r2SCAN+U+rVV10 run on Ni5ZrO4(BO3)2 in Pmc21, No. 26 finished: computed Eg (direct) = 1.88 eV, computed E_gap with SO coupling = 1.88 eV
HSE06 run on CaYGa3O7 in Cmm2, No. 35 finished: computed Eg (direct) = 4.95 eV
r2SCAN+rVV10 run on HgZn3Te4 in I-42m, No. 121 finished: computed Eg (direct) = 1.16 eV
HSE06 run on Sb3O2Se3 in I4/mmm, No. 139 finished: computed Eg (direct) = 0.13 eV, computed E_gap with SO coupling = 0.07 eV